r²SCAN+rVV10 run on SF6 adsorbed on bare MgO(100), coverage 0.71 per nm², intact finished: shortest F(adsorbate)-Mg(surface) bond length = 2.62 Å, largest Δd(S-F) on adsorption = 0.009 Å